Computed values

crystal, symmetry, system, theory, remark, result
hexagonal magnesium vanadium boride (MgV2B6), "P6/mmm, #191", -, PBEsol, -, "near-Fermi-level density of states (DOS, window half-width ≈ 0.2 eV) 0.257 states/eV per atom"
B19 MoRh, "Pmma, #51", "+2.4% strain along [100], no Poisson relaxation", v2-sregTM, -, "near-Fermi-level density of states (DOS, window half-width ≈ 0.2 eV) 0.813 states/eV per atom; avg. Fermi velocity v_F 5.058 10⁵ m/s"
RhPt5, P4/mmm, -, LDA, -, "near-Fermi-level density of states (DOS, window half-width ≈ 0.2 eV) 1.824 states/eV per atom"
tetragonal intermetallic TiNi4Al5, "P4/mmm, #123", "(001) in-plane biaxial strain of +2%, no out-of-plane cell relaxation", TM, -, "near-Fermi-level density of states (DOS, window half-width ≈ 0.2 eV) 0.515 states/eV per atom"
TaNbCo2Si4, P-4m2, -, SCAN+rVV10, -, "near-Fermi-level density of states (DOS, window half-width ≈ 0.2 eV) 0.742 states/eV per atom"
TaWZrS6, Cm, -, LDA, -, "near-Fermi-level density of states (DOS, window half-width ≈ 0.2 eV) 0.417 states/eV per atom"
tetragonal intermetallic Ni2Cu2Al3, "I4mm, #107", -1.2% (001) biaxial strain, r2SCAN, -, "near-Fermi-level density of states (DOS, window half-width ≈ 0.2 eV) 0.319 states/eV per atom; elastic strain energy 1.291 meV per atom; direction-averaged in-plane stress σ_ip (positive for tension) -1.400 GPa"
tetragonal intermetallic Hf5Os4Co, "P4/mmm, #123", +3% (001) biaxial strain, vdW-DF3-opt2, doubtful, "near-Fermi-level density of states (DOS, window half-width ≈ 0.2 eV) 0.368 states/eV per atom; elastic strain energy 39.42 meV per atom"